Computed values

## amorphous In-Ga-Zn oxide (In:Ga:Zn = 3:2:1), In atom (bonded to 6 O at 2.05 to 2.55 Å), defect-free, quenched sample 6
r2SCAN results
remark: such values missed their lab check, which had only other elements; a learned potential made the glass; the sign means little, as η is near 1
C_Q(¹¹⁵In): 279 MHz
electric field gradient asymmetry parameter: 0.99

## amorphous In-Zn oxide (In:Zn = 1:1), In atom (bonded to 5 O; to 6 O without the defect; 2.83 Å from the defect) at an O vacancy with one H 2.0 Å away (charge -1; as H on metal; the missing O was bonded to 3 In and 1 Zn; the metals nearest to the vacant site are Zn at 1.5 Å, In at 2.0 Å, In at 2.3 Å, In at 2.8 Å and In at 3.0 Å)
LAK on r²SCAN geometries results
remark: such values missed their lab check, which had only other elements; a learned potential made the glass; it may ionize in a larger cell; metals trap two of the electrons, and in HSE06 such forms are almost never as stable as charge +1
C_Q(¹¹⁵In): 178 MHz